tetragonal ScTiPt4Al2 [P4/mmm, No. 123]
functional: r2SCAN
lowest zone-center optical phonon frequency (negative if imaginary): -56.66 1/cm

GaAlN2 [I-42d]
functional: PET-OMat-S (machine-learned potential)
lowest zone-center optical phonon frequency (negative if imaginary): 211.6 1/cm
average lattice thermal conductivity at room temperature: 81.42 W/(m K)
κ_lat ⊥ c at room temperature: 80.17 W/(m K)
lattice thermal conductivity κ_L along c at room temperature: 83.91 W/(m K)
average lattice thermal conductivity of the isotopically pure crystal at room temperature: 85.42 W/(m K)

RbNaCaH4 [I4mm]
functional: r2SCAN
lowest zone-center optical phonon frequency (negative if imaginary): -189.5 1/cm
mean electronic dielectric constant ε_∞: 2.863
long-wavelength index of refraction (isotropic average): 1.692
birefringence n_∥ − n_⊥ relative to the optic axis: -0.015

cubic MnNi2 [Fd-3m, No. 227]
functional: HSE06
remark: not the ground state
lowest zone-center optical phonon frequency (negative if imaginary): 150.7 1/cm

monoclinic OsRuFe2P8 [C2/m, No. 12], +1% uniaxial deformation along [001]
functional: PBEsol
lowest zone-center optical phonon frequency (negative if imaginary): 122.0 1/cm

rhombohedral ZnHg3S3Se [R3m, No. 160]
functional: PET-OMAD-S (machine-learned potential)
lowest zone-center optical phonon frequency (negative if imaginary): 16.67 1/cm

tetragonal Ca3Sc2O6 [I4/mmm, No. 139], pressurized to 6 GPa
functional: r2SCAN
lowest zone-center optical phonon frequency (negative if imaginary): -100.6 1/cm
mean electronic dielectric constant ε_∞: 3.815
long-wavelength index of refraction (isotropic average): 1.953
birefringence n_∥ − n_⊥ relative to the optic axis: -0.001

wurtzite BP
functional: r2SCAN
lowest zone-center optical phonon frequency (negative if imaginary): 223.9 1/cm

skippenite (Bi2Se2Te) [R-3m, No. 166], +1.5% (0001) biaxial strain
functional: r²SCAN+D3(BJ)
lowest zone-center optical phonon frequency (negative if imaginary): 41.39 1/cm

rhombohedral YSc2GaN4 [R3m, No. 160]
functional: PBEsol
lowest zone-center optical phonon frequency (negative if imaginary): 93.01 1/cm

chalcopyrite CuAlSe2 [I-42d]
functional: PBEsol
lowest zone-center optical phonon frequency (negative if imaginary): 61.21 1/cm
average lattice thermal conductivity at room temperature: 6.580 W/(m K)
κ_lat ⊥ c at room temperature: 6.617 W/(m K)
average lattice thermal conductivity of the isotopically pure crystal at room temperature: 6.660 W/(m K)

B7NP6 [R3], on the lattice of B7NAs6
functional: PBEsol
lowest zone-center optical phonon frequency (negative if imaginary): 289.4 1/cm
mean electronic dielectric constant ε_∞: 9.301
long-wavelength index of refraction (isotropic average): 3.050
birefringence n_∥ − n_⊥ relative to the optic axis: 0.007

rhombohedral Ag2SrSnCl6 [R3, No. 146]
functional: PBEsol
lowest zone-center optical phonon frequency (negative if imaginary): 43.44 1/cm
mean electronic dielectric constant ε_∞: 4.082
long-wavelength index of refraction (isotropic average): 2.021
birefringence n_∥ − n_⊥ relative to the optic axis: -0.038

cubic Sc2CdGa [Fm-3m, No. 225], constrained to the Sc2ZnGa lattice
functional: PBEsol
lowest zone-center optical phonon frequency (negative if imaginary): 147.7 1/cm

hcp Ru [P63/mmc], -3% uniaxial strain along [11-20]
functional: PET-OMAD-S (machine-learned potential)
lowest zone-center optical phonon frequency (negative if imaginary): 189.7 1/cm

Au2BrI [P42cm]
functional: rVV10
lowest zone-center optical phonon frequency (negative if imaginary): 20.77 1/cm